First-principles data

Formula & Case & Functional & Remark & 298 K enthalpy referenced to the isolated reactants [kJ/mol] \\
\hline
entrance complex for the NiCl + CH3Cl abstraction channel of the gas-phase NiCl2 + CH3 reaction & S = 1/2 & r2SCAN-D4//ωB97X-D3(BJ) & not checked against measurements; spin-contaminated & -133.4 \\
precursor complex in the gas-phase ligand metathesis of SnCl2 with AlH3 giving SnHCl and AlH2Cl & total electron spin 0 & r2SCAN-D4//ωB97X-D3(BJ) & not checked against measurements & -31.5 \\
precursor complex in the gas-phase ligand metathesis of CuCl with BH3 giving CuH and BH2Cl & total electron spin 0 & PBE0-D3(BJ)//ωB97X-D3(BJ) & not checked against measurements & -112.5 \\
product complex of the gas-phase protolysis Ir(C2H4)2Cp + N2H4 → Ir(NH2NH)(C2H4)2 + CpH & total electron spin 0 & PW6B95-D3(BJ)//ωB97X-D3(BJ) & not checked against measurements & 67.3 \\
reactant complex of the gas-phase oxidative addition Ir(EtCp) + H2O → IrH(EtCp)(OH) & S = 1 & PBE0-D3(BJ)//ωB97X-D3(BJ) & not checked against measurements; strong spin-orbit coupling is left out & -85.5 \\
reactant complex of the gas-phase protolysis ScCp3 + HCOOH → Sc(HCOO)Cp2 + CpH & total electron spin 0 & PW6B95-D3(BJ)//ωB97X-D3(BJ) & not checked against measurements & -46.2 \\
post-reaction complex for the gas-phase ligand metathesis NbCl5 + AlH3 → NbHCl4 + AlH2Cl & total electron spin 0 & ωB97M-V//ωB97X-D3(BJ) & not checked against measurements & -180.7 \\
reactant complex of the gas-phase reaction HfI4 + Si(OH)3(Si(OH)3) → Hf(Si(OH)3)I3 + SiI(OH)3 & singlet; second reactant: a molecular model of an oxygen vacancy, which is an Si-Si bond; surface modeled: silica & PW6B95-D3(BJ)//ωB97X-D3(BJ) & not checked against measurements & -132.2 \\
precursor complex in the gas-phase ligand metathesis of ScBr3 with AlH(CH3)2 giving ScHBr2 and Al(CH3)2Br & total electron spin 0 & r2SCAN-D4//ωB97X-D3(BJ) & not checked against measurements & -139.7 \\
pre-reactive complex for the oxidative addition reaction Co(CO)2(NO) + CH3OH → CoH(CH3O)(CO)2(NO) in the gas phase & total electron spin 0 & PBE0-D3(BJ)//ωB97X-D3(BJ) & not checked against measurements; spin-contaminated & -58.8 \\
the reactant complex of the gas-phase oxidative addition W(CO)5 + N2H4 → W(NH2)2(CO)5 & singlet & PW6B95-D3(BJ)//ωB97X-D3(BJ) & not checked against measurements & -137.6 \\
post-reaction complex for the gas-phase ligand metathesis MoOF4 + AlI3 → MoOF3I + AlFI2 & total electron spin 0 & r2SCAN-D4//ωB97X-D3(BJ) (ωB97X-V for some structures) & not checked against measurements & -135.1 \\
the reactant complex of the gas-phase protolysis TiCl4 + CH3CH(CH3)OH → Ti(CH3CH(CH3)O)Cl3 + HCl & singlet & r2SCAN-D4//ωB97X-D3(BJ) & not checked against measurements & -52.4 \\
the reactant complex of the gas-phase abstraction Ru(PhEt)(chd) + CH3 → Ru(cyclo[CH2CHCHCHCHCH])(PhEt) + CH4 & doublet; PhEt: ethylbenzene, chd: 1,3-cyclohexadiene & PW6B95-D3(BJ)//ωB97X-D3(BJ) & not checked against measurements & -5.4 \\
reactant complex of the gas-phase abstraction Ni(tmeda)Cl2 + CH3 → Ni(CH3N(CH3)CH2CHN(CH3)CH3)Cl2 + CH4 & doublet; tmeda: tetramethylethylenediamine & PBE0-D3(BJ)//ωB97X-D3(BJ) & not checked against measurements; spin-contaminated & 15.2 \\
reactant complex of the gas-phase reaction Hf(CH3)2Cp2 + HOSiH2OSiH2OH → Hf(OSiH2OSiH2OH)(CH3)Cp2 + CH4 & singlet; second reactant: a molecular model of a pair of neighbouring silanols; surface modeled: silica & ωB97M-V//ωB97X-D3(BJ) & not checked against measurements & -28.2 \\